Simulation summary

Crystal  Space group  System  Functional  Remark  Result
titanium disilicide (TiSi₂)  P6₂22  C40 structure, uniaxial tension along [0001], all other stress components relaxed  r²SCAN  -  volume change (at 1% tensile strain) 0.8 %; volume change (at 2.5% tensile strain) 2.0 %; volume change (at 5% tensile strain) 4.1 %; volume change (at 7.5% tensile strain) 6.3 %; volume change (at 10% tensile strain) 8.5 %
a-In–Ga–Zn–O with cation ratio In:Ga:Zn = 2:3:1  -  O atom (bonded to 1 In and 2 Ga; 3.84 Å from the defect) at interstitial H (charge -1; as a hydroxyl; nearest metals Zn at 2.2 Å, In at 2.4 Å, In at 2.6 Å, In at 2.8 Å and Ga at 3.3 Å)  r²SCAN  not checked against measurements; a learned potential made the glass; metals trap two of the electrons, and in HSE06 such forms are almost never as stable as charge +1; without the cell's charged background, about 0.2 eV higher per unit of positive charge; with the core hole its sign may differ  initial-state O 1s binding-energy shift (relative to its element's mean in the defect-free film) 0.03 eV; initial-state O 1s binding-energy shift (relative to the same atom without the defect) 0.53 eV
In₂O₃:S (Ia-3, [S] = 9.5×10²⁰ cm⁻³, 2.08% of O sites)  -  regularly spaced neutral dopants, constrained to the pristine r2SCAN cell, no SO coupling  r²SCAN  not checked against measurements  band velocity relative to the undoped band's (corrected for the array's band folding, conduction band, at the level that one electron per dopant would reach) 1; spectral weight kept by the unfolded band (conduction band, at the level that one electron per dopant would reach) 97 %; share of the band on S (conduction band, at the level that one electron per dopant would reach) 1.2 %; share of the band on the replaced atom before doping (conduction band, at the level that one electron per dopant would reach) 0.9 %
hydrolysis of the Ge-Ge bond in GeH₂(GeH₃)-GeH₃ (a cluster model of germanium) in aqueous solution  -  direct path (no adduct), 1 extra explicit water, pure water  ωB97M-V/SMD//B3LYP-D4  this method missed its lab check; a lower path may exist; ωB97M-V's barriers for Ge and SiGe are far above those from measured etch rates  Gibbs energy barrier at 25 °C (largest rise from the reactants or any minimum reached first) 191.4 kJ/mol; log10 of the Eyring rate per bond in s⁻¹ (25 °C, in pure water) -20.7
polar orthorhombic hafnium oxide  Pca2₁  Y-on-Hf substitution neighboring an Al-on-Hf substitution (Y_{Hf}–Al_{Hf}), charge -1, spin 1/2, about C1 symmetry, nucleus: O with 1 Al at 1.90 Å, 1 Hf at 2.29 Å and 1 Y at 2.56 Å, with the most spin  HSE06  this charge is never the stable one; the electron may be partly the host's own  net p spin on the atom (in its PAW sphere) 0.583 electrons
amorphous In-Ga mixed oxide with a molar In-to-Ga ratio of 2:1  -  O atom (bonded to 2 In and 1 Ga; 3.35 Å from the defect) at an O vacancy holding one H (charge +1; as H on metal; the missing O was bonded to 4 In; nearest metals In at 2.2 Å, In at 2.2 Å, In at 2.4 Å, In at 2.6 Å and In at 3.6 Å)  r²SCAN  such values missed their lab check; a learned potential made the glass  quadrupole coupling C_Q of ¹⁷O 5.59 MHz; field-gradient asymmetry η 0.49
substitutional indium (In_Hf) near the interface in an amorphous HfO₂-on-InGaZn₄O₇ stack, both layers amorphous  -  interface 2, depth 1.1 Å into a-HfO₂, 6 oxygen neighbors  HSE06  one site in one model  net spin moment (charge state 0) 1 μB; length of the In atom's shortest bond, to O (charge state 0) 2.030 Å; intrinsic atomic orbital (IAO) charge of the In atom (charge state 0) 1.11 e; largest Hirshfeld spin of one atom, on O (charge state 0) 0.63 μB
Tl-doped Si₃Ge (P-4m2, 3.12% of Ge sites substituted, 3.8×10²⁰ cm⁻³)  -  long-range-ordered alloy, regularly spaced neutral dopants, constrained to the pristine r2SCAN cell, no SO coupling  LAK on r²SCAN geometries  the same calculation in HSE06 missed its lab check  optical effective mass along c (undoped host with as many holes in rigid bands) 0.338 m_e; optical effective mass perpendicular to c (undoped host with as many holes in rigid bands) 0.341 m_e
[TiO(C₂H₃O₂)₂(OH)₂]2- (solvent: water)  -  octahedral, singlet, ligand bound by 3 carboxyl O; ligand, in any protonation state: acetate  ωB97M-V/SMD//B3LYP-D4 with 12 explicit outer waters  -  total intrinsic atomic orbital charge on the outer waters -0.57 e
hexagonal lanthanum oxide  -  O vacancy neighboring a F-on-O substitution (V_{O}–F_{O}), charge -2, spin 3/2, on the O site with 6 La at a mean 2.73 Å and the O site with 4 La at a mean 2.39 Å, about Cs symmetry, nucleus: O with 4 La at 2.35 to 2.46 Å, 5.98 Å from the atom with the most spin  HSE06  the ground state is unsure  isotropic ¹⁷O hyperfine coupling a -2.63 MHz; axial ¹⁷O hyperfine coupling b (A∥ = a + 2b) -0.26 MHz; quadrupole coupling eQVzz/h of ¹⁷O -0.43 MHz; field-gradient asymmetry η 0.61; net spin on the atom (in its Voronoi cell) 0.008 electrons; net s spin on the atom (in its PAW sphere) 0.001 electrons
Sn at the Σ5 (310)[001] symmetric tilt grain boundary in bcc W  -  1.26 solute atoms per nm²  r²SCAN  this method missed its lab check  segregation energy from its most stable site in bulk W (negative if bound) (most stable site) -1.03 eV
freestanding ZrO₂ membrane with (100) faces and 6 cation layers, derived from the polar oIII polymorph (Pca2_1)  -  polar along c, each face carrying 2 NH in place of 2 O per 26 Å²  one-shot HSE06 on r²SCAN+rVV10 orbitals and geometries  not checked against measurements; the bare film is only metastable  energy change from the bare film (per O replaced by NH, taking up NH3 and giving off H2O, negative if favorable) 1.041 eV